Task: estimate the r²SCAN+SOC result for the (110) surface plane of D03 Ta3W (6.9 Å thin film).
Answer: work function Φ 4.87 eV

Q: What does BEEF-vdW give for the (11-20) surface of In5P3As2 (R-3m) (5.8 Å film)?
A: The work function Φ is 4.71 eV.